DFT results

1. an isolated pair of neutral Mg and Re atoms, lowest electronic state found, relative to the separate atoms: scalar-relativistic CCSD(T) (remark: not checked against measurements; lacks spin-orbit coupling, which matters here; less sure, as one determinant describes the pair poorly) interaction energy at a separation of 2.4 Å 0.852 eV, interaction energy at a separation of 2.6 Å 0.365 eV